[HSE06 ΔSCF on r2SCAN+rVV10 geometries] pristine α-Al₂O₃(0001), O atom (bonded to C and Ti, and to Al of the surface; one of 3 alike) of intact adsorbed Ti(OiPr)4, adsorbate coverage of 0.73 per nm² (remark: its lab check passed, but had no case like this): binding energy E_b of the oxygen 1s level with respect to the vacuum level of the surface without adsorbates (calibrated to one measured line) = 536.93 eV, oxygen 1s core-electron binding energy shift (ΔCEBE) from the same level in the substrate = 1.69 eV